Calculated properties

(001) Bi1 Cl1 Se1 surface [Pnma], 15.6 Å slab by r²SCAN (remark: doubtful: it includes the strain energy of another functional's geometry) → surface energy 0.1 J/m2
MgCdZn2S4 [Cm], (010) surface, 5.9 Å film by DFT-LDA (remark: doubtful: it includes the strain energy of another functional's geometry) → surface energy 0.7 J/m2
(100) C1 Mo1 V1 surface [I-4m2], 6.2 Å slab by PET-OMAD-S (machine-learned potential) → surface energy 2.3 J/m2
akimotoite (MgSiO3) [R-3], (11-20) surface, 9.4 Å film by SevenNet-0 (machine-learned potential) → surface energy 1.3 J/m2
AlCu [R-3m], (11-20) surface, 9.6 Å film by r²SCAN (remark: doubtful: it includes the strain energy of another functional's geometry) → surface energy 1.3 J/m2
Cd2ZnSeTe2 [Imm2], (010) surface, 10.9 Å film by GGA-PBE (remark: doubtful: it includes the strain energy of another functional's geometry) → surface energy 0.3 J/m2
(0001) Ag1 Li3 surface [P63/mmc], 11.6 Å slab by PET-OMAD-S (machine-learned potential) → surface energy 0.6 J/m2
(100) ordered Sc0.6Ga0.4N surface [C2/m], 9.0 Å slab by GGA-PBEsol → surface energy 2.7 J/m2
(010) Co1 Cu1 Si2 surface [Pmc21], 11.5 Å slab by GGA-PBE → surface energy 1.6 J/m2
HfTiGe2 [Amm2], (010) surface, 7.7 Å film by DFT-LDA (remark: doubtful: it includes the strain energy of another functional's geometry) → surface energy 2.0 J/m2
(010) Be1 Cd2 S1 Se2 surface [Imm2], 6.1 Å slab by GGA-PBE → surface energy 0.4 J/m2
(010) N3 Nb1 Ti1 Zr1 surface [Imm2], 6.6 Å slab by SevenNet-0 (machine-learned potential) → surface energy 1.1 J/m2
(110) cubic K3Sb surface [Fm-3m], 11.9 Å slab by PW91 (remark: doubtful: it includes the strain energy of another functional's geometry) → surface energy 0.2 J/m2
(010) Al1 As3 Ga2 In3 P3 surface [Cm], 12.2 Å slab by PBEsol+D3 (remark: doubtful: it includes the strain energy of another functional's geometry) → surface energy 0.7 J/m2
(010) C1 Ge4 Si3 Sn2 surface [Cm], 7.8 Å slab by GGA-PBE → surface energy 0.6 J/m2
(010) Cr1 Mo1 N4 W2 surface [Cm], 4.2 Å slab by r²SCAN (remark: doubtful: it includes the strain energy of another functional's geometry) → surface energy 2.4 J/m2
(11-20) Cu1 In1 S1 Se1 surface [R3m], 4.0 Å slab by GGA-PBE → surface energy 0.2 J/m2
Hf2S [P63/mmc], (10-10) surface, 11.6 Å film by GGA-PBE (remark: doubtful: it includes the strain energy of another functional's geometry) → surface energy 2.0 J/m2
(0001) Bi-I surface, 7.8 Å slab by DFT-LDA (remark: doubtful: it includes the strain energy of another functional's geometry) → surface energy 0.3 J/m2; vs lab value: Bi (phase not stated): mean surface energy 0.55 J/m² (523 K, approximate value)
(11-20) Ag1 La1 O2 surface [P63/mmc], 3.8 Å slab by MACE-MPA-0+D3(BJ) (machine-learned potential) → surface energy 0.9 J/m2
(010) Ni1 Si3 Ti1 Zr1 surface [Amm2], 5.6 Å slab by RPBE (remark: doubtful: it includes the strain energy of another functional's geometry) → surface energy 1.7 J/m2
(10-10) C3 Hf2 Zr1 surface [P-3m1], 8.5 Å slab by GGA-PBEsol → surface energy 4.2 J/m2
(010) N2 Sc1 Y1 surface [C2/m], 8.3 Å slab by MACE-MPA-0 (machine-learned potential) → surface energy 2.2 J/m2
(010) ordered Sn0.5Si0.5O2 surface [Cmmm], 9.8 Å slab by GGA-PBE → surface energy 1.1 J/m2